Computed values

A sheet of CdSc2Se4 (two layers, parallel, Se over a deeper Se) was studied in PBE+D3(BJ), where its bilayer binding energy equals 0.285 J m-2.

Within PBE+D3(BJ), a free-standing 2D crystal of ZrSSe (180°-twisted bilayer, Se-on-Zr stacking) is found to have a bilayer binding energy of 0.376 J m-2.

A free-standing 2D crystal of SnSiCS (bilayer, 0° twist, Sn atop S) was studied in MACE-MPA-0+D3(BJ) (machine-learned potential), where its bilayer binding energy equals 0.204 J m-2.

Within PBEsol+D3(BJ), a free-standing 2D crystal of Bi$_{2}$S$_{3}$ (180°-twisted bilayer, S-on-Bi stacking) is found to have a bilayer binding energy of 0.627 J m-2.

A sheet of GaSe (two layers, turned 180°, Se over Ga) was studied in PBEsol+D3(BJ), where its bilayer binding energy equals 0.459 J m-2.

Within r2SCAN+D3(BJ), a free-standing 2D crystal of CdBr$_{2}$ (bilayer, 0° twist, Br atop Cd) is found to have a bilayer binding energy of 0.185 J m-2.

A sheet of WSSe (two layers, parallel, S over Se) was studied in DFT (LDA), where its bilayer binding energy equals 0.080 J m-2.

Within optB88-vdW, a free-standing 2D crystal of GaS (bilayer, 0° twist, S atop Ga) is found to have a bilayer binding energy of 0.374 J m-2.